Calculated properties

PET-MAD corrected by r²SCAN predicts that orthorhombic bismuth titanium oxide Bi<sub>2</sub>TiO<sub>5</sub> (space group Cmc2<sub>1</sub>, orthorhombic) has an abs(mean α<sub>L</sub>) over 300–1200 K of 11.61 10⁻⁶/K.